triclinic As4 Ba4 Hg1 Zn3 (P1); MACE-MPA-0 (machine-learned potential) (remark: without LO-TO splitting); highest zone-center phonon frequency 160 cm-1
orthorhombic Ga4 N1 P1 Sb2 (Pmm2); mTASK; density of states within about 0.2 eV of the Fermi level 0.062 states/eV per atom
orthorhombic Cl2 Cu1 Li4 N1 (Immm); PBEsol (remark: doubtful); mean electron effective mass 0.46 m_e
tetragonal Mo2 O8 Pb1 Sr1 (I-4); r²SCAN; density 5.748 g/cm³; mean distance to the nearest neighbour 1.912 Å; lattice constant a 5.434 Å; lattice constant c 12.03 Å; mean distance from Pb to its 8 nearest neighbours 2.622 Å; mean distance from Sr to its 8 nearest neighbours 2.603 Å